First-principles data

ZrNb₂Te₆ (C2/m, monoclinic) / r²SCAN+rVV10 / largest atomic moment 0.39 μB / magnetisation 0.00 T / size of the spin polarisation at Fermi level 0.00 % / lead of parallel spins over the best other order -12 meV per magnetic atom
Fe₈Ir (R3̄, rhombohedral) / r2SCAN / largest atomic moment 2.86 μB / magnetisation 2.39 T / size of the spin polarisation at Fermi level 53 % / lead of parallel spins over the best other order 252 meV per magnetic atom
huntite-type lanthanum ferroborate / HSE06 / largest atomic moment 4.06 μB / magnetisation 0.00 T / lead of parallel spins over the best other order -13 meV per magnetic atom
BiIr₂O₆ (P3̄1m, trigonal) / r2SCAN / largest atomic moment 0.55 μB / magnetisation 0.00 T / lead of parallel spins over the best other order -24 meV per magnetic atom
NpTe₃ (Cmcm, orthorhombic) / r²SCAN+rVV10 / largest atomic moment 3.81 μB / magnetisation 0.00 T / size of the spin polarisation at Fermi level 0.00 % / lead of parallel spins over the best other order -227 meV per magnetic atom
MnFeAs (P-62m) / r2SCAN (remark: the magnetic order is undecided) / largest atomic moment 3.75 μB / magnetisation 0.00 T / size of the spin polarisation at Fermi level 0.00 % / lead of parallel spins over the best other order -5 meV per magnetic atom [lab value: MnFeAs (Cu2Sb type, P4/nmm): ordered moment 3.6 μB (for Mn, M(II) site, mainly Mn)]
La₁₅Cu₁₆SnO₄₈ (P1, triclinic) / r²SCAN+U / largest atomic moment 0.82 μB / magnetisation 0.01 T
TiCuAl (Imma) / r2SCAN / largest atomic moment 0.97 μB / magnetisation 0.36 T / size of the spin polarisation at Fermi level 15 % / lead of parallel spins over the best other order 32 meV per magnetic atom
Sr4Ca11VO16 (I4/mmm) / r²SCAN0 (remark: the magnetic order is undecided) / largest atomic moment 2.41 μB / magnetisation 0.08 T / lead of parallel spins over the best other order 0.0 meV per magnetic atom
LiSm2IrO6 (P21/c) / r2SCAN (remark: 4f moments left out) / largest atomic moment 0.80 μB / magnetisation 0.00 T / lead of parallel spins over the best other order -6 meV per magnetic atom
Np2NiIr3 (R-3m) / r2SCAN / largest atomic moment 3.55 μB / magnetisation 0.82 T / size of the spin polarisation at Fermi level 33 % / lead of parallel spins over the best other order 27 meV per magnetic atom
Fe₁₇Ni₁₂ (I4̄3m, cubic) / r2SCAN / largest atomic moment 3.16 μB / magnetisation 2.02 T / size of the spin polarisation at Fermi level 63 % / lead of parallel spins over the best other order 32 meV per magnetic atom